Calculated properties

Crystal; Space group; Functional; Result
triclinic Tl2FeSnCl6; P-1, #2; r2SCAN+U+rVV10; energy separation to the next valence band of the same spin 0.25 eV
orthorhombic FeGeOSe; Pca2_1, #29; DFT (r2SCAN); energy separation to the next valence band of the same spin 0.00 eV
triclinic Zr3PoCl7; P1, #1; r2SCAN+rVV10; energy separation to the next valence band of the same spin 0.05 eV
cubic Cs2NaNpF6; Fm-3m, #225; DFT (r2SCAN); energy separation to the next valence band of the same spin 0.00 eV
rhombohedral NaPu2Br6; R3, #146; r2SCAN+rVV10; energy separation to the next valence band of the same spin 0.27 eV
triclinic C22H30CoN12O8; P-1, #2; r2SCAN+rVV10; "energy separation to the next valence band of the same spin 0.11 eV; energy distance to the opposite-spin VBM 0.54 eV"
monoclinic RbTl2MoCl8; P2/m, #10; r2SCAN+U+rVV10; energy separation to the next valence band of the same spin 0.27 eV
rhombohedral Cs3Hg2MnCl9; R-3m, #166; r2SCAN+U+rVV10; energy separation to the next valence band of the same spin 0.05 eV
monoclinic Cs2NaNiF6; C2/m, #12; r2SCAN+U; "energy separation to the next valence band of the same spin 0.21 eV; energy distance to the opposite-spin VBM 0.81 eV"
triclinic SrV(BO3)2; P-1, #2; r2SCAN+U; energy separation to the next valence band of the same spin 1.07 eV
monoclinic Na2CuCl4; C2/m, #12; DFT (r2SCAN); energy separation to the next valence band of the same spin 0.08 eV
monoclinic CsNpTe2Cl; P2_1/m, #11; r2SCAN+rVV10; energy separation to the next valence band of the same spin 0.02 eV
tetragonal Ba2CrO3F; P4/nmm, #129; r2SCAN+U; energy separation to the next valence band of the same spin 0.00 eV
monoclinic C4H9FeN2O2S; C2/m, #12; r2SCAN+rVV10; energy separation to the next valence band of the same spin 0.28 eV
monoclinic BaCuCrS3; P2_1/m, #11; DFT (r2SCAN); energy separation to the next valence band of the same spin 0.00 eV
orthorhombic Sr3CaMn3TiO12; Pma2, #28; r2SCAN+U; energy separation to the next valence band of the same spin 0.00 eV
trigonal SmGdO2Se; P3m1, #156; DFT (r2SCAN); energy separation to the next valence band of the same spin 0.00 eV
triclinic MnSb4O12; P1, #1; r2SCAN+U; energy separation to the next valence band of the same spin 0.00 eV
trigonal HgNi2Br6; P-31m, #162; r2SCAN+U+rVV10; energy separation to the next valence band of the same spin 0.00 eV
monoclinic LaAcFeN3; P2_1/m, #11; DFT (r2SCAN); energy separation to the next valence band of the same spin 0.27 eV
monoclinic Co2As2O7; Cm, #8; r2SCAN+U; energy separation to the next valence band of the same spin 0.00 eV
Cu2V2O7; C2/m; DFT (r2SCAN); energy separation to the next valence band of the same spin 0.05 eV
rhombohedral NiPd(BO3)2; R-3, #148; r2SCAN+U; energy separation to the next valence band of the same spin 0.00 eV
tetragonal ZnOs2O6; P4_2/mnm, #136; DFT (r2SCAN); energy separation to the next valence band of the same spin 0.00 eV